Calculated properties

| Compound | Symmetry | Theory | Theoretical band-gap energy [eV] |
|---|---|---|---|
| Ca2TiSnO6 | R3 | DFT-LDA | 3.1 |